1. α-quartz SiO2(10-10) with 7.6 vicinal SiOH/nm², those unreacted O-H bonds that were held in place (9 per cell) around the step O-H* + SiMe3(NMe2) → O-SiMe3* + HNMe2, computational cell 1.3 nm² in area: finite-field PBEsol (remark: not checked against measurements; each bond is taken as a local mode) total stretching-mode intensity IIR before the reaction step (surface-normal field) 22 km/mol
2. H/4H-SiC(0001) (1 ML, Si on-top sites), band of the umbrella of CH3 bonded to N (mixed with the antisymmetric deformation of CH3 bonded to N; 6 modes per cell) at the reacting site after the step Si-H* + Hf(NMe2)4 → Si-Hf(NMe2)3* + HNMe2, computational cell 1.0 nm² in area: r2SCAN+rVV10 (remark: not checked against measurements; the product may have lower forms) out-of-plane IR intensity per cell 0.2 km/mol
3. near-interfacial V_O defect with one H atom added, a-Hf0.5Zr0.5O2 on a-SiO2, z = 1.2 Å into amorphous Hf0.5Zr0.5O2, with z = 0 at interface 1: DFT (r2SCAN) (remark: one site in one model; a nearby site is lower; a lower state of another sort isn't counted; a lower structure may be missing; the passivant doesn't stay bonded at the defect; not checked against measurements) binding energy Eb referenced to an isolated H atom, positive for a bound state, with the defect charge unchanged at +2 1.29 eV
4. wurtzite AlN (P63mc), Sc on Al's site next to Zr on Al's site, charge -1, spin 1, about Cs symmetry, nucleus: Al with 4 N at 1.83 to 1.90 Å, 3.24 Å from the atom with the most spin, mean of 2 alike: hybrid DFT (HSE06) (remark: the sign means little, as η is near 1) ²⁷Al quadrupolar coupling constant -3.04 MHz, ηQ 0.97
5. N2O(ads) → NO(ads) + N(ads) on acetylacetonate-covered Ru(0001) (2.5 ligands/nm²), 1.59 nm² cell, acac: acetylacetonate: harmonic transition-state theory on optB88-vdW//rev-vdW-DF2 (remark: the same calculation in rev-vdW-DF2 missed its lab check on clean surfaces' barriers) lg(k_fwd/s⁻¹) at 200 °C 11.8, lg(k_fwd/s⁻¹) at 300 °C 11.9, lg(k_fwd/s⁻¹) at 400 °C 12.1, lg(k_rev/s⁻¹) at 300 °C, site-normalised, unit coverages -4.3, log10 γ (reaction probability per gas-phase collision with the surface, no blocking by the layer, 300 °C) 0.0
6. m-HfO2, Ta_Hf–Ba_Hf pair, charge-state-specific ground-state geometry: hybrid DFT (HSE06) (remark: the supercell may bias an open shell's anisotropy; not checked against measurements) defect level E(-1/-2) − Ev, hydrostatic strain with ΔV/V₀ = -1.5% 5.013 eV, defect level E(-1/-2) − Ev, hydrostatic strain with ΔV/V₀ = +1.5% 4.987 eV, Fermi level above EV at which the stable charge state changes between -1 and -2, with -2% biaxial strain in the (001) plane 5.247 eV, Fermi level above EV at which the stable charge state changes between -1 and -2, with +2% biaxial strain in the (001) plane 4.875 eV, thermodynamic transition level ε(-1/-2) relative to the valence band maximum, uniaxial stress along [100] giving -1% strain 5.032 eV, thermodynamic transition level ε(-1/-2) relative to the valence band maximum, uniaxial stress along [100] giving +1% strain 4.947 eV
7. Ge, In_Ge–In_Ge pair, total magnetic moment 1 μB for q = -1 and 0 μB for q = -2: DD-r2SCAN (remark: the pair isn't bound at some charges; such barriers missed their lab check, and real ones can be far lower) classical activation energy for electron capture at charge -1, from the CC diagram 0.00 eV, nonradiative electron capture barrier in the Marcus approximation, charge state -1 before capture 0.00 eV, non-radiative hole-capture barrier by Marcus theory, starting from charge state -2 0.34 eV
8. rearranged bare (0001)-oriented beta-Si3N4 surface that has adsorbed 6.0 × 10¹⁴ HF molecules/cm², removal of one surface atom as SiF4(g), periodic surface cell, 1.50 nm² in area: HSE06//r2SCAN+rVV10 (remark: not checked against measurements; a rebuilt layer, which a real surface needn't reach; an upper bound) removal energy of the most easily removed site found, with surface species providing any ligands 8.25 eV
9. t-Hf0.75Zr0.25O2:Mg (P42/nmc) with 6.25% Mg on the cation sublattice and 3.12% charge-compensating V_O on the O sublattice, zero pressure, one Hf23Zr7Mg2O62 SQS: r2SCAN+rVV10 (remark: the tetragonal cell is distorted, and is tetragonal only on average) ECN of O 3.4, d_mean(O), bond length 2.132 Å
10. a-HfO2 on a-InGa3Zn2O8, O atom (bonded to 1 H at 0.96 Å, 1 Ga at 1.86 Å and 1 Zn at 2.02 Å; bonded to the added H; 0.4 Å into the amorphous InGa3Zn2O8 from the interface) at Si on Ga's site with added H (charge +2; 1.8 Å into the amorphous InGa3Zn2O8 from the interface) in a stack: r2SCAN ΔSCF on HSE06 geometries (remark: atoms' shifts narrowly missed their lab check; one small model of the interface; includes a wider rearrangement of the stack) EB(O 1s, with defect) − EB(O 1s, same atom without defect) 2.78 eV
11. Hf0.5Zr0.5O2/SiO2 on Si(001), Zr atom (bonded to 6 O at 1.96 to 2.35 Å; 2.0 Å from the defect's centre; 0.3 Å into the amorphous SiO2 from the SiO2/Hf0.5Zr0.5O2 interface nearest the channel's lower face) at an O vacancy (charge 0; 0.1 Å into the amorphous SiO2 from the SiO2/Hf0.5Zr0.5O2 interface nearest the channel's lower face) in a stack: r2SCAN ΔSCF on HSE06 geometries (remark: atoms' shifts narrowly missed their lab check; one small model of the interface; a final state kept from drawing electrons into an empty level; includes this model's interface dipole) Zr 3d XPS peak shift toward higher binding energy from the average position inside the amorphous Hf0.5Zr0.5O2 before the defect is introduced -0.95 eV
12. non-crystalline In-Ga oxide of metal composition In:Ga = 1:1, In atom (bonded to 6 O; 2.48 Å from the defect) at an O vacancy (charge +2; the missing O was bonded to 3 In and 1 Ga; nearest metals In at 2.0 Å, In at 2.1 Å, Ga at 2.3 Å, In at 2.5 Å and Ga at 3.3 Å): HSE06 on r2SCAN geometries (remark: such values missed their lab check, which had only other elements; a learned potential made the glass) ¹¹⁵In quadrupole coupling C_Q (eQV_zz/h) -278 MHz